{"formula": "SrCoN", "sg": "P4/mmm", "case": "temperature: 300", "xc": "Boltzmann equation in the hybrid HSE06", "remark": "without scattering by spins", "average lattice thermal conductivity at 300 K from the Boltzmann transport equation (HSE06) [W/m-K]": 31.52, "lattice contribution to the thermal conductivity at 300 K, minimized over direction (Boltzmann equation, HSE06 hybrid functional) [W/m-K]": 11.35, "ratio of maximum to minimum directional lattice thermal conductivity at 300 K from the Boltzmann transport equation with HSE06": 6.33}
{"formula": "MgZn3O4", "sg": "P63mc", "case": "temperature: 300", "xc": "Boltzmann equation in the hybrid HSE06", "average lattice thermal conductivity at 300 K from the Boltzmann transport equation (HSE06) [W/m-K]": 33.70, "lattice contribution to the thermal conductivity at 300 K, minimized over direction (Boltzmann equation, HSE06 hybrid functional) [W/m-K]": 32.37, "ratio of maximum to minimum directional lattice thermal conductivity at 300 K from the Boltzmann transport equation with HSE06": 1.12, "average fractional linewidth Γ/ω at T = 300 K from the HSE06 phonon BTE [%]": 1.00, "coherence (tunnelling) conductivity normalised to total κL at 300 K (HSE06 + BTE) [%]": 1.74}